Q: What does r²SCAN give for FeZr2S4 (Cm, #8)?
A: The electron effective mass at 10° from the normal to the ab plane is 1.3 m_0, the me* along b is 1.4 m_0 and the electron effective mass at 10° from the a axis is 1.9 m_0.

Q: What does r2SCAN+rVV10 give for CuC4NH3I (P-1, #2)?
A: The effective mass mn* for electrons 5° away from [1−1−1] is 1.8 m_0, the electron eff. mass (19° off the (100) normal) is 7.0 m_0 and the effective mass mn* for electrons 4° away from [01−1] is 18 m_0.

Q: What does r2SCAN+rVV10 give for Sr2CaSnSe4 (P2/m, #10)?
A: The me* along b is 0.32 m_0, the effective mass mn* for electrons 5° away from [101] is 0.38 m_0 and the effective mass mn* for electrons 6° away from [10−1] is 0.73 m_0.

Task: estimate the r²SCAN result for Na5CmO4 (Immm, #71).
Answer: electron effective mass along c 0.36 m_0, electron effective mass along the a axis 0.40 m_0 and me* along b 0.42 m_0

Q: What does r2SCAN+rVV10 give for KCeSe2 (R-3m, #166)?
A: The electron effective mass in the ab plane is 12 m_0 and the electron effective mass along c is 40 m_0.

Q: What does r2SCAN+U give for MgCrP2O7 (C2, #5)?
A: The effective mass mn* for electrons 25° away from [101] is 2.0 m_0 and the me* along b is 3.1 m_0.

Task: estimate the r²SCAN result for Cs2LiCuF6 (P-3m1, #164).
Answer: electron effective mass in the ab plane 36 m_0

Q: What does r2SCAN+rVV10 give for Cs2Ag2TiSe4 (C222, #21)?
A: The electron effective mass along the a axis is 0.72 m_0, the me* along b is 0.94 m_0 and the electron effective mass along c is 1.1 m_0.